Calculated properties

With r2SCAN+rVV10 with HSE06 band edges, we obtain for Li on Cd's site in Cd2SeS in P-4m2 (in the growth that favours it most) a formation energy (E_F = E_g/2) of 0.46 eV.